PBEsol predicts that V substituting for Cu in CuBC4N4 (P-43m) (1 in 4) (remark: doubtful: the cell's symmetry or starting geometry may have kept it from a lower structure) has a calculated HOMO-LUMO gap of 0.000 eV. r²SCAN gives the Al_Ga defect in Sc4Rh2PtGa intermetallic (R-3m, rhombohedral) (1 of 4 replaced) a ΔE_sub of 0.38 eV. r²SCAN gives Au2SiO3 (Cc) (remark: doubtful: two programs disagree under PBEsol) a mean nearest-neighbour distance of 1.755 Å, a length of lattice vector b of 11.39 Å and a c-axis lattice parameter of 5.007 Å. r²SCAN gives the neutral V_La defect in magnesium lanthanum copper silicide (MgLaCu2Si2) (C2/m, monoclinic) (supercell size: 24 atoms) an average outward displacement of the defect's nearest neighbors of -0.004 Å and a maximum host-atom displacement Δr_max of 0.122 Å. r²SCAN predicts that the (11-20) facet of ZrNiCuAl intermetallic (P-6m2, hexagonal) (6.2 Å slab) has an E_surf of 2.05 J m⁻². r²SCAN gives Ta2Mo3 intermetallic (I4/mmm, tetragonal) a cell length a of 3.198 Å and a c-axis lattice parameter of 16.08 Å. HSE06 gives MgInF5 (C2/c) a calculated largest gap near EF of 7.077 eV and a calculated HOMO-LUMO gap of 7.077 eV. PBEsol gives Sr2PdAg intermetallic (P21/m, monoclinic) a density of states within about 0.2 eV of the Fermi energy of 0.498 states/eV per atom, a G_VRH of 19.06 GPa, a Hill-averaged Young's modulus of 48.92 GPa, a Hill-averaged Poisson ratio of 0.283, a speed of sound (longitudinal, polycrystalline) of 3.307 km/s and a shear sound speed (polycrystalline) of 1.819 km/s. MGGAC gives SnPb5S3Te3 (Cm, monoclinic) a median of the energy distribution of optical transitions of 3.094 eV. r²SCAN gives vanadium substituting for Ti (3-fold site) in titanium tungsten carbide (Ti4W4C5) (R3m, rhombohedral) (1 of 8 replaced) a cell length a of 6.020 Å, a c-axis lattice parameter of 14.68 Å, a ⟨dNN⟩ (dopant site, 3-fold coordination) of 2.035 Å and a change in cell volume per atom of -0.715 %. r²SCAN gives the neutral Si_Zn defect (4-fold site) in barium zinc silicide (Ba3Zn4Si4) (Immm, orthorhombic) (supercell size: 33 atoms) an average outward displacement of the defect's nearest neighbors of -0.047 Å and a maximum host-atom displacement Δr_max of 0.087 Å. r²SCAN predicts that BaEu2NiO5 (Immm) has a total magnetic moment per atom of 1.56 Bohr magnetons per atom. PBEsol+D3(BJ) gives a 2D sheet of TeAsI (P21/m, monoclinic) (4-layer stack) an ionization potential (IP) of 5.40 eV. r²SCAN predicts that the Bi_Pb defect in strontium calcium lead selenide (Sr2CaPbSe4) (P2/m, monoclinic) (1 of 4 replaced) has a cell length a of 7.485 Å, a length of lattice vector b of 4.430 Å, a c-axis lattice parameter of 7.562 Å, a ⟨dNN⟩ (dopant site, 6-fold coordination) of 3.065 Å and a change in cell volume per atom of 0.143 %. PBEsol gives the As_Se defect in magnesium cadmium selenide (MgCd3Se4) (P-43m, cubic) (1 of 16 replaced) a calculated largest gap near EF of 0.797 eV and a calculated HOMO-LUMO gap of 0.000 eV. r2SCAN+D3(BJ) gives a sheet of TiS5 (Cmcm) (1 layer) a cleaving energy of 0.33 J m⁻². r²SCAN gives the Na_Sr defect in CsSrCO3F (Amm2, orthorhombic) (1 of 4 replaced) a ΔE_sub of 5.30 eV. PET-OMat-S (machine-learned potential) predicts that the (11-20) facet of LaYSeS (R3m, rhombohedral) (16.1 Å slab) has an E_surf of 0.85 J m⁻². PET-OMat-S+D3(BJ) (machine-learned potential) predicts that the neutral Ge_Sn defect (site 2 of 2) in Sn2GeS3Se3 (P3m1, trigonal) (36-atom simulation cell, with respect to the elemental phases) has an E_form of 0.72 eV. PBEsol gives Mg4Ag5AuInHg (P2/m, monoclinic) a V/N of 18.0 A^3/atom. HSE06 gives gold copper germanide (Au5Cu4Ge) (P4/mmm, tetragonal) (remark: doubtful: it includes the strain energy of another functional's geometry) a ΔEf of -0.02 eV per atom. r²SCAN gives tantalum niobium sulfide (TaNb3S8) (Immm, orthorhombic) a density ρ of 4.868 g/cm³, a mean nearest-neighbour distance of 2.421 Å, a cell length a of 6.721 Å, a length of lattice vector b of 8.519 Å, a c-axis lattice parameter of 8.533 Å and an average distance between Nb and its 6 nearest neighbours of 2.458 Å. PBEsol predicts that Zn3HgSSeTe2 (Fmm2, orthorhombic) has a reciprocal of the direction-averaged inverse hole effective mass of 0.106 m₀ and an excess enthalpy over a mechanical mixture of P-4m2 Zn4SSeTe2 and P-4m2 Hg4SSeTe2 of 6.896 meV atom⁻¹. PBEsol gives the (010) facet of tin telluride (Sn2Te5) (C2/m, monoclinic) (4.3 Å slab) an electron affinity of 4.19 eV.